Computed values

| compound | system | functional | average effective coordination number of W | mean bond length of tungsten atoms [Å] | average effective coordination number of O | mean bond length of oxygen atoms [Å] |
|---|---|---|---|---|---|---|
| non-polar orthorhombic (Pbcn) Hf0.5Zr0.5O2 with Ba on 6.25% of the cation sites and W on 6.25% of the cation sites | stress-free, one quasi-random Hf14Zr14Ba2W2O64 cell | r2SCAN+rVV10 | 5.7 | 1.928 | 2.7 | 2.078 |